Computed values

With r2SCAN, we obtain for MnRu [Pm-3m] a spontaneous magnetization of 1.37 T and a degree of spin polarisation at the Fermi energy of 62 %. With r2SCAN, we obtain for Li2AuSb [F-43m] a reflectance at 450 nm of 41 %, a reflectance at 550 nm of 41 %, a reflectance at 633 nm of 41 % and a reflectance at 650 nm of 41 %. Calculations on BaTi4Te8 [R-3m] with r²SCAN+rVV10 yield a fractional change in magnetic moment per fractional change in volume of 0.44 and a bulk modulus (K) of 26.7 GPa. With r2SCAN, we obtain for CrNi7As2Te2 [I4/mmm] a formation enthalpy of -0.12 eV/atom. Calculations on Cs2Ac2PaSe6 [C2/m] with r²SCAN+rVV10 yield a depth of the other spin channel's band edge below the valence band maximum of 1.79 eV and an absolute difference between majority- and minority-spin CBM energies of 0.14 eV. With r2SCAN, we obtain for Sr3CuAg [C2/m] a ratio of absorption cross-section to particle volume for a small sphere suspended in water at wavelengths of 400 to 700 nm of 55 μm²/μm³ and a ratio of absorption cross-section to particle volume for a small sphere suspended in water at wavelengths of 700 to 1350 nm of 7.0 μm²/μm³. Calculations on Ta3W2 [I4/mmm] with r2SCAN yield a DOS(E_F) of 0.86 per eV per atom. With r²SCAN+rVV10, we obtain for ordered Cs0.5K0.5TlI2 [P2/m] a calculated smallest direct gap of 3.24 eV and a calculated SOC-corrected band gap of 2.84 eV. Calculations on Y2PtCu [Pmn21] with r2SCAN yield an unscreened Drude plasma energy of 3.43 eV, a lowest principal unscreened plasma frequency of 3.05 eV, a lowest plasmon energy of 12.60 eV, a localised surface plasmon Q factor (−ε_1/ε_2) for 633 nm light of 0.46, a solar absorptance of an opaque sample of 41 % and a T_lum (film thickness 10 nm) of 39 %. Calculations on RuPt5 [P4/mmm] with r2SCAN yield a formation enthalpy of -0.01 eV/atom. With r2SCAN, we obtain for TlMnHfS3 [Cmcm] a net spin moment of 0.00 μ_B/atom. Calculations on C12H8MnN2Se3Sn [P-1] with r²SCAN+rVV10 yield a formation enthalpy of -0.10 eV/atom.